{"compound": "splitting of CCCCC* into CCC* and C2* on the tetragonal MoSi2(112) surface with silicon as the outermost layer", "method": "r²SCAN+rVV10//rev-vdW-DF2", "remark": "the same calculation in rev-vdW-DF2 missed its lab check; the surface itself rearranges", "ETS − EIS, with the adsorbed reactant as initial state [eV]": 2.19}
{"compound": "c-[CCCCHCH]* → CCHCHCC* on Ru(10-15)", "method": "RPBE//rev-vdW-DF2", "ETS − EIS, with the adsorbed reactant as initial state [eV]": 0.19}
{"compound": "C2H4* → CH2CH* + H* on Ir(111)", "method": "optB88-vdW//rev-vdW-DF2", "remark": "the same calculation in rev-vdW-DF2 missed its lab check", "ETS − EIS, with the adsorbed reactant as initial state [eV]": 0.40, "TS energy vs. gas-phase reactant [eV]": -0.95}
{"compound": "SiCl3CH3* → CH3* + SiCl3* step on the Ni-terminated (100) facet of δ-Ni2Si, indexed with b < a < c", "method": "optB88-vdW//rev-vdW-DF2", "remark": "the same calculation in rev-vdW-DF2 missed its lab check", "ETS − EIS, with the adsorbed reactant as initial state [eV]": 0.86, "TS energy vs. gas-phase reactant [eV]": -0.23}